According to PW91, orthorhombic ordered Hf0.25Ti0.75Si (Pmc21) has a near-Fermi-level density of states (DOS, window half-width ≈ 0.4 eV) of 0.385 states/eV per atom. At the SCAN level, monoclinic Hf3CN2 (C2/m) shows a near-Fermi-level density of states (DOS, window half-width ≈ 0.4 eV) of 0.237 states/eV per atom.